{"formula": "SnNiPF", "sg": "P4/mmm", "xc": "DFT (PBE)", "DOS near E_F (about ±0.2 eV) [states/eV per atom]": 1.077, "mean carrier speed at the Fermi energy [10⁵ m/s]": 2.305, "spin polarization near E_F [%]": -79.40, "isotropic shear modulus μ (Hill approximation) [GPa]": 26.99, "Hill-averaged Young's modulus [GPa]": 70.91, "elastic modulus C11 [GPa]": 77.79}
{"formula": "TiMoGe", "sg": "R3m", "xc": "DFT (PBE)", "DOS near E_F (about ±0.2 eV) [states/eV per atom]": 0.956, "mean carrier speed at the Fermi energy [10⁵ m/s]": 2.999, "ħω_p (directional average) [eV]": 4.478, "bare in-plane plasma frequency ω_p,ab [eV]": 4.483, "ħω_p,c [eV]": 4.469, "(ρλ)_avg over directions [10⁻¹⁶ Ω m²]": 10.26}
{"formula": "K2TaBiO6", "sg": "P4/mmm", "case": "at a pressure of 4 GPa", "xc": "vdW-DF-cx", "remark": "doubtful", "DOS near E_F (about ±0.2 eV) [states/eV per atom]": 0.207}
{"formula": "LaPd2P2", "sg": "I4/mmm", "xc": "DFT (r2SCAN)", "DOS near E_F (about ±0.2 eV) [states/eV per atom]": 0.288}
{"formula": "Au3CuSn4", "sg": "P-3m1", "xc": "DFT (r2SCAN)", "DOS near E_F (about ±0.2 eV) [states/eV per atom]": 0.325}
{"formula": "Ti2NBr", "sg": "P-6m2", "case": "biaxially strained by -1% in the (0001) plane", "xc": "DFT (r2SCAN)", "DOS near E_F (about ±0.2 eV) [states/eV per atom]": 0.452, "mean carrier speed at the Fermi energy [10⁵ m/s]": 3.054}
{"formula": "Sn3CGe2", "sg": "P3m1", "xc": "revPBE", "DOS near E_F (about ±0.2 eV) [states/eV per atom]": 0.109}
{"formula": "B2 TiCu", "case": "CsCl-type starting geometry", "xc": "DFT (PBE)", "remark": "doubtful", "DOS near E_F (about ±0.2 eV) [states/eV per atom]": 0.802, "spin polarization near E_F [%]": -4.05}
{"formula": "Hf7V", "sg": "P-6m2", "xc": "BLYP", "remark": "doubtful", "DOS near E_F (about ±0.2 eV) [states/eV per atom]": 1.197}
{"formula": "PdAuSn2", "sg": "P-3m1", "xc": "DFT (PBE)", "DOS near E_F (about ±0.2 eV) [states/eV per atom]": 0.362, "mean carrier speed at the Fermi energy [10⁵ m/s]": 9.386}
{"formula": "ordered Mn3In0.5Ga0.5C", "sg": "P4/mmm", "xc": "revPBE", "DOS near E_F (about ±0.2 eV) [states/eV per atom]": 0.742, "spin polarization near E_F [%]": -41.40, "maximum local spin moment [Bohr magnetons]": 2.549}
{"formula": "ordered InSbP0.5As1.5", "sg": "Pmm2", "xc": "r2SCAN+rVV10", "remark": "doubtful", "DOS near E_F (about ±0.2 eV) [states/eV per atom]": 0.271}